When the (110) surface of Rh2Pt (I4/mmm) (9.5 Å film) is calculated with v2-sregTM, the work function φ is 5.3 eV.